First-principles data

pre-reactive complex for the protonolysis reaction BBr3 + N2H4 → BBr2NHNH2 + HBr in the gas phase, S = 0 by ωB97X-D3(BJ) => H-Br distance (bond that the reaction forms) 2.72 Å, H-Br Mayer bond order (bond that the reaction forms) 0.04
the transition state of the gas-phase silylation MoO2Br2 + SiH4 → MoO2(SiH3)Br + HBr, singlet path by ωB97X-D3(BJ) => H-Br distance (forming bond) 1.55 Å, H-Br Mayer bond order (forming bond) 0.61
reactant complex of the gas-phase reaction MoO2Br2 + Si(OH)2(OSiH3)2 → MoO2(OSi(OH)(OSiH3)2)Br + HBr, singlet; second reactant: a molecular model of a geminal silanol; surface modeled: silica by ωB97X-D3(BJ) => H-Br distance (bond that the reaction forms) 2.69 Å, H-Br Mayer bond order (bond that the reaction forms) 0.00
gas-phase reaction MoO2Br2 + Si(OH)(NH2)3 → MoO2(OSi(NH2)3)Br + HBr, second reactant: a molecular model of a silanol on nitride; surface modeled: silicon nitride by ωB97X-D3(BJ) => H-Br distance (new bond in the second product) 1.42 Å, H-Br Mayer bond order (new bond in the second product) 0.99
transition state for the gas-phase protolysis reaction NbBr5 + HCOOH → Nb(HCOO)Br4 + HBr, on the singlet potential energy surface by ωB97X-D3(BJ) => H-Br distance (forming bond) 1.43 Å, H-Br Mayer bond order (forming bond) 0.95
transition state of the gas-phase reaction MoO2Br2 + cyclo[NHSiH2NHSiH2] → MoO2(cyclo[NSiH2NHSiH2])Br + HBr, singlet path; second reactant: a molecular model of a silazane ring of two Si; surface modeled: silicon nitride by ωB97X-D3(BJ) => H-Br distance (forming bond) 1.60 Å, H-Br Mayer bond order (forming bond) 0.67
pre-reactive complex for the protonolysis reaction NbBr5 + CH3OH → Nb(CH3O)Br4 + HBr in the gas phase, S = 0 by ωB97X-D3(BJ) => H-Br distance (bond that the reaction forms) 2.62 Å, H-Br Mayer bond order (bond that the reaction forms) 0.00
reactant-complex minimum on the gas-phase potential energy surface for the silylation ScBr3 + SiH2Cl2 → Sc(SiHCl2)Br2 + HBr, S = 0 by ωB97X-D3(BJ) => H-Br distance (bond that the reaction forms) 3.18 Å, H-Br Mayer bond order (bond that the reaction forms) 0.00
transition state for the gas-phase protolysis reaction ScBr3 + HCOOH → Sc(HCOO)Br2 + HBr, on the singlet potential energy surface by ωB97X-D3(BJ) => H-Br distance (forming bond) 1.50 Å, H-Br Mayer bond order (forming bond) 0.79
reactant complex of the gas-phase reaction MoO2Br2 + SiF(OH)(OSiH3)2 → MoO2(OSiF(OSiH3)2)Br + HBr, singlet; second reactant: a molecular model of a silanol beside a fluoride; surface modeled: silica by ωB97X-D3(BJ) => H-Br distance (bond that the reaction forms) 2.75 Å, H-Br Mayer bond order (bond that the reaction forms) 0.00